Compound; System; Method; Remark; Cu 2p3/2 binding energy (referenced to the Fermi level, calibrated to one measured line) [eV]; XPS chemical shift of Cu 2p3/2 from the substrate component [eV]; Cu 2p3/2 BE shift from the substrate line (initial-state part only) [eV]; Cu 2p3/2 final-state shift vs. the substrate line [eV]
Cu(100) (clean surface); "surface Cu atom (bonded to 8 Cu, and to Hf of the adsorbate; 0.3 Å below the adsorbate-free surface's top heavy atom) beside intact adsorbed HfCl4, θ = 0.99 nm⁻²"; r2SCAN ΔSCF on r2SCAN+rVV10 geometries; its lab check passed, but had no case like this; 933.28; 0.48; 0.71; -0.23